First-principles data

| Formula | System | Method | Remark | Result |
|---|---|---|---|---|
| amorphous oxide of In and Zn in the atomic ratio 5:1 | O atom (bonded to 3 In and 1 Zn at 2.00 to 2.22 Å), defect-free, quenched sample 7 | r2SCAN with semicore states | such values missed their lab check; a learned potential made the glass | quadrupole coupling C_Q of ¹⁷O 1.46 MHz |
| amorphous oxide of In and Zn in the atomic ratio 1:2 | O atom (bonded to 3 In and 1 Zn; to 3 In and 2 Zn without the defect; 3.20 Å from the defect) at an O vacancy (charge 0; the missing O was bonded to 3 In and 2 Zn; nearest metals Zn at 1.6 Å, In at 1.9 Å, In at 2.4 Å, Zn at 2.4 Å and In at 2.7 Å) | DFT-r2SCAN | such values missed their lab check; a learned potential made the glass; includes a lasting rearrangement of the glass | quadrupole coupling C_Q of ¹⁷O 2.08 MHz; field-gradient asymmetry η 0.08 |
| amorphous oxide of In and Ga in the atomic ratio 2:1 | O atom (bonded to 2 In and 1 Ga; 2.89 Å from the defect) at an O vacancy holding two H (charge 0; as two H on metals; the missing O was bonded to 2 In and 1 Ga; nearest metals Ga at 1.9 Å, In at 2.0 Å, In at 2.1 Å, In at 3.4 Å and In at 3.8 Å) | HSE06 on r2SCAN geometries | such values missed their lab check; a learned potential made the glass; the structure isn't a minimum in HSE06; includes a lasting rearrangement of the glass | quadrupole coupling C_Q of ¹⁷O -4.94 MHz |
| amorphous Ga-Zn oxide (Ga:Zn = 1:2) | O atom (bonded to 2 Ga and 1 Zn at 1.87 to 1.98 Å), defect-free, quenched sample 4 | r2SCAN with semicore states | such values missed their lab check; a learned potential made the glass | quadrupole coupling C_Q of ¹⁷O 3.79 MHz |
| amorphous oxide of Ga and Zn in the atomic ratio 1:1 | O atom (bonded to 1 Ga and 2 Zn; 3.02 Å from the defect) at interstitial H (charge +1; as a hydroxyl; nearest metals Zn at 2.2 Å, Ga at 2.3 Å, Zn at 2.4 Å, Zn at 2.6 Å and Ga at 2.6 Å) | DFT-r2SCAN | such values missed their lab check; a learned potential made the glass | quadrupole coupling C_Q of ¹⁷O 5.01 MHz; field-gradient asymmetry η 0.20 |
| amorphous oxide of In and Zn in the atomic ratio 1:1 | O atom (bonded to 2 In and 2 Zn; 2.70 Å from the defect) (the higher in coupling of 2 such) at an O vacancy with one H 4.6 Å away (charge -1; as H on metal; the missing O was bonded to 3 In and 1 Zn; the metals nearest to the vacant site are In at 1.7 Å, In at 2.3 Å, In at 2.5 Å, In at 2.5 Å and Zn at 3.5 Å) | DFT-r2SCAN | such values missed their lab check; a learned potential made the glass; it may ionize in a larger cell; metals trap two of the electrons, and in HSE06 such forms are almost never as stable as charge +1 | quadrupole coupling C_Q of ¹⁷O -1.66 MHz; field-gradient asymmetry η 0.58 |
| amorphous oxide of In and Ga in the atomic ratio 1:5 | O atom (bonded to 3 Ga; 3.58 Å from the defect) at an O vacancy holding one H (charge +1; as H on metal; the missing O was bonded to 3 Ga; nearest metals Ga at 1.9 Å, Ga at 2.2 Å, Ga at 2.5 Å, Ga at 3.4 Å and Ga at 3.4 Å) | LAK on r2SCAN geometries | such values missed their lab check; a learned potential made the glass; includes a lasting rearrangement of the glass | quadrupole coupling C_Q of ¹⁷O 4.10 MHz |
| amorphous Ga-Zn oxide (Ga:Zn = 2:1) | O atom (bonded to 1 Ga and 2 Zn; 3.02 Å from the defect) at an O vacancy (charge 0; the missing O was bonded to 2 Ga and 1 Zn; nearest metals Ga at 1.4 Å, Zn at 1.7 Å, Ga at 1.8 Å, Zn at 3.3 Å and Ga at 3.5 Å) | HSE06 on r2SCAN geometries | such values missed their lab check; a learned potential made the glass | quadrupole coupling C_Q of ¹⁷O 5.26 MHz |
| In-Ga-Zn oxide (amorphous, 2:3:1 metal atomic ratio) | O atom (bonded to 1 In and 3 Ga at 1.89 to 2.47 Å), defect-free, quenched sample 3 | LAK on r2SCAN geometries | such values missed their lab check; a learned potential made the glass | quadrupole coupling C_Q of ¹⁷O -2.26 MHz |
| In-Ga-Zn oxide (amorphous, 1:4:1 metal atomic ratio) | O atom (bonded to 1 In and 2 Ga; 2.89 Å from the defect) at interstitial H (charge +1; as a hydroxyl; nearest metals Ga at 2.3 Å, Zn at 2.4 Å, Zn at 2.4 Å, Ga at 2.7 Å and Ga at 3.0 Å) | LAK on r2SCAN geometries | such values missed their lab check; a learned potential made the glass; the sign means little, as η is near 1 | quadrupole coupling C_Q of ¹⁷O -4.24 MHz |
| In-Ga-Zn oxide (amorphous, 1:3:6 metal atomic ratio) | O atom (bonded to 1 In, 1 Ga and 1 Zn; 3.79 Å from the defect) at interstitial H (charge -1; as H on metal; nearest metals Zn at 1.7 Å, Zn at 1.7 Å, Zn at 3.1 Å, Zn at 3.1 Å and Zn at 3.3 Å) | DFT-r2SCAN | such values missed their lab check; a learned potential made the glass; usually not the lowest form at this charge | quadrupole coupling C_Q of ¹⁷O 5.47 MHz; field-gradient asymmetry η 0.26 |
| amorphous oxide of In and Zn in the atomic ratio 1:5 | O atom (bonded to 1 In and 3 Zn; 2.79 Å from the defect) at interstitial H (charge -1; as H on metal; nearest metals Zn at 1.7 Å, Zn at 1.8 Å, Zn at 2.2 Å, Zn at 2.7 Å and Zn at 2.7 Å) | HSE06 on r2SCAN geometries | such values missed their lab check; a learned potential made the glass; usually not the lowest form at this charge | quadrupole coupling C_Q of ¹⁷O 1.37 MHz |
| amorphous In2O3 | O atom (bonded to 3 In at 2.05 to 2.15 Å) (the lower in coupling of 2 such), defect-free, quenched sample 7 | LAK on r2SCAN geometries | such values missed their lab check; a learned potential made the glass | quadrupole coupling C_Q of ¹⁷O 4.47 MHz |
| amorphous oxide of In and Zn in the atomic ratio 1:3 | O atom (bonded to 1 In and 3 Zn; 2.76 Å from the defect) at an O vacancy holding two H (charge +2; as one H on metal and a hydroxyl; the missing O was bonded to 3 In and 1 Zn; nearest metals Zn at 1.7 Å, In at 2.0 Å, In at 2.6 Å, In at 3.0 Å and In at 3.6 Å) | HSE06 on r2SCAN geometries | such values missed their lab check; a learned potential made the glass | quadrupole coupling C_Q of ¹⁷O 3.19 MHz |
| amorphous oxide of In and Zn in the atomic ratio 2:1 | O atom (bonded to 4 In; 2.88 Å from the defect) at an O vacancy holding one H (charge -1; as H on metal; the missing O was bonded to 2 In and 2 Zn; nearest metals Zn at 1.8 Å, In at 1.8 Å, Zn at 2.3 Å, In at 2.3 Å and Zn at 3.3 Å) | LAK on r2SCAN geometries | such values missed their lab check; a learned potential made the glass; the structure isn't a minimum in HSE06; it may ionize in a larger cell; metals trap two of the electrons, and in HSE06 such forms are almost never as stable as charge +1 | quadrupole coupling C_Q of ¹⁷O 2.21 MHz |
| a-InGaZnO4 (cooling rate 270 K/ps) | O atom (bonded to 1 In and 2 Zn; 2.75 Å from the defect) at an O vacancy holding one H (charge -1; as H on metal; the missing O was bonded to 1 In, 1 Ga and 2 Zn; nearest metals Ga at 1.7 Å, Zn at 1.9 Å, In at 2.1 Å, Zn at 2.2 Å and Zn at 3.4 Å) | LAK on r2SCAN geometries | such values missed their lab check; a learned potential made the glass; metals trap two of the electrons, and in HSE06 such forms are almost never as stable as charge +1 | quadrupole coupling C_Q of ¹⁷O 2.61 MHz |
| amorphous oxide of Ga and Zn in the atomic ratio 1:5 | O atom (bonded to 1 Ga and 3 Zn; 2.88 Å from the defect) at interstitial H (charge -1; as H on metal; nearest metals Zn at 1.8 Å, Zn at 1.8 Å, Zn at 2.6 Å, Zn at 2.8 Å and Zn at 2.8 Å) | LAK on r2SCAN geometries | such values missed their lab check; a learned potential made the glass; usually not the lowest form at this charge | quadrupole coupling C_Q of ¹⁷O 1.11 MHz |
| amorphous oxide of Ga and Zn in the atomic ratio 5:1 | O atom (bonded to 3 Ga; 3.20 Å from the defect) at an O vacancy (charge 0; the missing O was bonded to 2 Ga and 1 Zn; nearest metals Ga at 1.4 Å, Ga at 1.6 Å, Zn at 2.3 Å, Ga at 2.8 Å and Ga at 3.2 Å) | HSE06 on r2SCAN geometries | such values missed their lab check; a learned potential made the glass | quadrupole coupling C_Q of ¹⁷O 5.13 MHz |
| amorphous In-Ga-Zn oxide (In:Ga:Zn = 2:1:1) | O atom (neighbours Ga at 1.83 Å (which has 4 O), In at 2.09 Å (5 O), In at 2.18 Å (6 O); 2.47 Å from the defect) at an O vacancy with one H 2.6 Å away (charge -1; as H on metal; the missing O was bonded to 3 In; the metals nearest to the vacant site are In at 1.7 Å, In at 1.8 Å, In at 2.3 Å, In at 3.1 Å and Ga at 3.4 Å) | LAK on r2SCAN geometries | such values missed their lab check; a learned potential made the glass; it may ionize in a larger cell; metals trap two of the electrons, and in HSE06 such forms are almost never as stable as charge +1 | quadrupole coupling C_Q of ¹⁷O 4.53 MHz; field-gradient asymmetry η 0.36 |
| In-Ga-Zn oxide (amorphous, 2:1:2 metal atomic ratio) | O atom (bonded to 4 Zn; to 1 Ga and 3 Zn without the defect; 3.79 Å from the defect) at interstitial H (charge +1; as a hydroxyl; nearest metals Zn at 2.5 Å, Zn at 2.6 Å, In at 2.8 Å, In at 2.8 Å and In at 3.2 Å) | HSE06 on r2SCAN geometries | such values missed their lab check; a learned potential made the glass; includes a lasting rearrangement of the glass | quadrupole coupling C_Q of ¹⁷O 1.79 MHz |
| In-Ga-Zn oxide (amorphous, 1:1:2 metal atomic ratio) | O atom (bonded to 3 In and 1 Zn; 3.08 Å from the defect) at an O vacancy (charge 0; the missing O was bonded to 1 In and 2 Zn; nearest metals Zn at 1.6 Å, Zn at 1.6 Å, In at 2.1 Å, Zn at 2.8 Å and In at 3.0 Å) | DFT-r2SCAN | such values missed their lab check; a learned potential made the glass | quadrupole coupling C_Q of ¹⁷O 1.42 MHz; field-gradient asymmetry η 0.84 |
| In-Ga-Zn oxide (amorphous, 2:1:3 metal atomic ratio) | O atom (bonded to 3 In at 2.05 to 2.08 Å), defect-free, quenched sample 5 | r2SCAN with semicore states | such values missed their lab check; a learned potential made the glass | quadrupole coupling C_Q of ¹⁷O 5.75 MHz |
| amorphous oxide of In and Ga in the atomic ratio 1:2 | O atom (bonded to 1 In and 2 Ga; 3.22 Å from the defect) at interstitial H (charge -1; as a hydroxyl; nearest metals Ga at 2.4 Å, Ga at 2.5 Å, Ga at 2.7 Å, Ga at 2.8 Å and In at 3.2 Å) | HSE06 on r2SCAN geometries | such values missed their lab check; a learned potential made the glass; it may ionize in a larger cell; metals trap two of the electrons, and in HSE06 such forms are almost never as stable as charge +1 | quadrupole coupling C_Q of ¹⁷O 5.50 MHz |
| amorphous Ga2O3 | O atom (bonded to 3 Ga at 1.79 to 1.99 Å) (the lower in coupling of 2 such), defect-free, quenched sample 6 | r2SCAN with semicore states | such values missed their lab check; a learned potential made the glass | quadrupole coupling C_Q of ¹⁷O 4.89 MHz |
| In-Ga-Zn oxide (amorphous, 1:3:2 metal atomic ratio) | O atom (bonded to 1 In, 1 Ga and 1 Zn; 3.10 Å from the defect) at interstitial H (charge -1; as H on metal; nearest metals Zn at 1.8 Å, In at 2.0 Å, Zn at 2.6 Å, Ga at 2.8 Å and Ga at 2.9 Å) | HSE06 on r2SCAN geometries | such values missed their lab check; a learned potential made the glass; usually not the lowest form at this charge | quadrupole coupling C_Q of ¹⁷O 4.77 MHz |
| In-Ga-Zn oxide (amorphous, 10:1:1 metal atomic ratio) | O atom (bonded to 3 In and 1 Zn; 3.14 Å from the defect) at an O vacancy holding one H (charge -1; as H on metal; the missing O was bonded to 4 In; nearest metals In at 2.0 Å, In at 2.0 Å, In at 2.5 Å, In at 2.5 Å and Zn at 3.4 Å) | DFT-r2SCAN | such values missed their lab check; a learned potential made the glass; it may ionize in a larger cell; metals trap two of the electrons, and in HSE06 such forms are almost never as stable as charge +1 | quadrupole coupling C_Q of ¹⁷O 2.11 MHz; field-gradient asymmetry η 0.29 |
| In-Ga-Zn oxide (amorphous, 5:1:6 metal atomic ratio) | O atom (bonded to 1 In and 3 Zn; 2.96 Å from the defect) at an O vacancy (charge 0; the missing O was bonded to 2 In and 2 Zn; nearest metals In at 1.6 Å, In at 1.9 Å, Zn at 2.3 Å, Zn at 2.7 Å and Zn at 2.9 Å) | LAK on r2SCAN geometries | such values missed their lab check; a learned potential made the glass | quadrupole coupling C_Q of ¹⁷O -1.65 MHz |